First-principles data

diamond cubic Si (Fd-3m), As on Si's site next to interstitial Si, net spin 0 μB at charge +1 and 1 μB at charge 0 / HSE06 (remark: it has rearranged away from the named sites; such values missed their lab check) / relaxation energy (charge +1, from the geometry of charge 0): 0.30 eV / relaxation energy (charge 0, from the geometry of charge +1): 0.31 eV